First-principles data

Crystal	Symmetry	Case	Method	Result
CaPd2SiAs	Fmm2	-	SCAN	mean density of states in a window of roughly ±0.4 eV centred on E_F 0.443 states/eV per atom
Ir5Ni	P4/mmm	-	HSE06	mean density of states in a window of roughly ±0.4 eV centred on E_F 0.687 states/eV per atom
NbV2S3	R32	-	TM	mean density of states in a window of roughly ±0.4 eV centred on E_F 0.753 states/eV per atom; formation energy referenced to the P-6m2 phases of NbS and VS 23.22 meV/atom
Ca2RuPt3	R-3m	-	PBEsol	mean density of states in a window of roughly ±0.4 eV centred on E_F 0.802 states/eV per atom; G_H 70.06 GPa; VRH Young's modulus 182.5 GPa; highest Γ-point phonon frequency of the simulation cell 237.4 1/cm; Poisson's ratio ν_H in the Hill approximation 0.303; polycrystalline longitudinal sound velocity 4.582 km s⁻¹
Nb10CoRh	C2/m	-1.5% biaxial strain in the (100) plane	rVV10	mean density of states in a window of roughly ±0.4 eV centred on E_F 0.896 states/eV per atom
TaMo2	P4/mmm	-	HSE06	mean density of states in a window of roughly ±0.4 eV centred on E_F 0.443 states/eV per atom
La3Ni2Au2	C2/m	-	r²SCAN	mean density of states in a window of roughly ±0.4 eV centred on E_F 0.722 states/eV per atom
mercuric peroxide	Pa-3	-	LAK	mean density of states in a window of roughly ±0.4 eV centred on E_F 0.203 states/eV per atom
LaLuScAu3	I4/mmm	-	r2SCAN+SOC	mean density of states in a window of roughly ±0.4 eV centred on E_F 0.703 states/eV per atom
SrAg2AlGe	C2	-	AM05	mean density of states in a window of roughly ±0.4 eV centred on E_F 0.377 states/eV per atom
MgYZn2In	F222	-	r²SCAN	mean density of states in a window of roughly ±0.4 eV centred on E_F 0.431 states/eV per atom; highest Γ-point phonon frequency of the simulation cell 281.6 1/cm
Mn8C3N	C2/m	-	r2SCAN+rVV10	mean density of states in a window of roughly ±0.4 eV centred on E_F 0.420 states/eV per atom; DOS spin polarization near E_F -15.57 %; highest spin moment of any atom 2.672 Bohr magnetons; formation energy referenced to the Pnnm phases of Mn2N and Mn2C -8.086 meV/atom
Ca3W2N6	I4/mmm	-2.4% biaxial strain in the (001) plane	r²SCAN	mean density of states in a window of roughly ±0.4 eV centred on E_F 0.085 states/eV per atom; E_strained − E_unstrained 18.18 meV/atom; mean in-plane stress σ_∥ (positive = tensile) -9.062 GPa
LaPtAs	Cmcm	-	optB86b-vdW	mean density of states in a window of roughly ±0.4 eV centred on E_F 0.384 states/eV per atom
BaCaNiSbO6	F-43m	-	TM	mean density of states in a window of roughly ±0.4 eV centred on E_F 0.167 states/eV per atom
K4Cu3Ag	Pmm2	-	HSEsol+SOC	mean density of states in a window of roughly ±0.4 eV centred on E_F 0.316 states/eV per atom